DFT results

compound  space group  case  method  remark  highest-frequency Γ mode without LO–TO splitting [1/cm]
Ba$_2$Y$_2$O$_5$  C2/m, #12  -  DFT (PBEsol)  without LO-TO splitting  504
BaSiF6  R-3m  -  HISS  without LO-TO splitting  737
VNO2F6  Cmmm  at 4 GPa  optPBE-vdW  without LO-TO splitting  2427
Sr2PdAgN  P4/mmm  -  HSE03  without LO-TO splitting  580
TaRhCo$_4$  F$\bar{4}$3m, #216  -  DFT (PBEsol)  without LO-TO splitting  387
TaV$_2$C$_2$  Immm, #71  -  SevenNet-l3i5 (machine-learned potential)  without LO-TO splitting  713
ScSi$_2$  P2$_1$/m, #11  keeping the TiSi$_2$ lattice  HSE06 hybrid DFT  without LO-TO splitting  508
CdSc3N  Pm-3m  -  HSE06 hybrid DFT  without LO-TO splitting  435
Rb$_2$Ag$_2$SeTe  P$\bar{6}$m2, #187  -  DFT (PBEsol)  without LO-TO splitting  165
Lu$_4$NO$_3$  Pm$\bar{3}$m, #221  -  DFT (PBEsol)  without LO-TO splitting  438
1T-TiTe2  P-3m1  +3% shear strain between [1-100] and [11-20]  HSE06+D3(BJ)  without LO-TO splitting  314
K2ZnO2  Ibam  -  r2SCAN meta-GGA  without LO-TO splitting  496
Cd2TiSe2S2  Fmm2  -  DFT (PBEsol)  without LO-TO splitting  417
TiMnRhGe  F-43m  -  DFT (PBEsol)  without LO-TO splitting  261
CaAl$_2$Se$_4$  I$\bar{4}$2m, #121  -  PET-OMAD-S (machine-learned potential)  without LO-TO splitting  412
FePtCu$_2$  P4mm, #99  -  PET-OMat-S (machine-learned potential)  without LO-TO splitting  250
BiInSb$_2$S$_6$  Cm, #8  -  HSE06+D3(BJ)  without LO-TO splitting  314
GaNbO$_4$  Cmcm, #63  keeping the LuNbO$_4$ lattice  r²SCAN+D3(BJ)  without LO-TO splitting  890
LuBrI$_2$  P2$_1$/m, #11  biaxially strained by -1.5% in the (010) plane  rVV10  without LO-TO splitting  156
CaIrAs  P-6m2  -  SevenNet-l3i5 (machine-learned potential)  without LO-TO splitting  233
MgHg4STe4  Imm2  -  DFT (PBEsol)  without LO-TO splitting  312
RbLi2AsBr6  R-3, No. 148  on the lattice of RbLi2SbBr6  r2SCAN meta-GGA  without LO-TO splitting  269
Ge$_3$Ga$_3$Sb$_3$SeS$_2$  P31m, #157  under uniaxial strain of +2% in the [11$\bar{2}$0] direction, other dimensions fixed  r²SCAN+D3(BJ)  without LO-TO splitting  296
SrCaAl  P4/nmm  -  PET-MAD-S 1.6 (machine-learned potential)  without LO-TO splitting  250
SrPdCuGe2  I-4m2  at 8 GPa  PET-OMAD-S (machine-learned potential)  without LO-TO splitting  246
CdZn$_4$S$_2$Te$_3$  R3m, #160  +1.6% equibiaxial strain in (10$\bar{1}$0), other strain components zero  HSE06 hybrid DFT  without LO-TO splitting  310
ordered Mg$_{0.75}$Cd$_{0.25}$  Fm$\bar{3}$m, #225  -  SOGGA  without LO-TO splitting  242
ordered In$_{0.5}$Ga$_{0.5}$S  R3m, #160  keeping the InGaSe$_2$ lattice  r²SCAN+D3(BJ)  without LO-TO splitting  309
Ta5Pt  Cmmm  -  r2SCAN meta-GGA  without LO-TO splitting  188
LaNi$_2$B$_2$C  I4/mmm, #139  -  MACE-MPA-0 (machine-learned potential)  without LO-TO splitting  1210
RuRh$_4$Al$_5$  P4/mmm, #123  -  MACE-MPA-0 (machine-learned potential)  without LO-TO splitting  362
CaMgSe$_2$  R3m, #160  -  PET-MAD-S 1.6 (machine-learned potential)  without LO-TO splitting  313